DFT results

1. Cs2Pb2O3 (space group Pmmn): r2SCAN+rVV10 calculated direct gap Eg^dir 1.76 eV
2. RbYSe2 (space group R-3m): DFT-HSE06 calculated direct gap Eg^dir 3.62 eV
3. Cs2Sb2B2O7 (space group P-3m1): DFT-HSE06 calculated direct gap Eg^dir 4.40 eV
4. AlBe7Li5K8F30 (space group Pmm2): DFT-HSE06 calculated direct gap Eg^dir 8.27 eV